Within PBEsol, B4AlN2As3 (space group R3m) is found to have a lowest ω_opt(Γ) (< 0 if imaginary) of -49.67 cm⁻¹.
Within OFR2, PdAgSn4 (space group P4/mmm) is found to have an electronic DOS in a window of about ±0.4 eV centered on the Fermi energy of 0.456 states/eV per atom.